Simulation summary

| crystal | case | method | remark | ²⁹Si principal hyperfine coupling constant (smallest in magnitude) [MHz] | ²⁹Si hyperfine parameter A2 (principal values ordered by magnitude) [MHz] | largest-magnitude principal component of A(²⁹Si) [MHz] |
|---|---|---|---|---|---|---|
| beta-trisilicon tetranitride | pair made of Mg on the Si site and P on the Si site (MgSi–PSi), charge +1, spin 1, about C1 symmetry, nucleus: Si with 4 N at 1.72 to 1.74 Å, 1.74 Å from the atom with the most spin | HSE06 | the isotropic part lacks core polarization | 14.7 | 15.2 | 15.4 |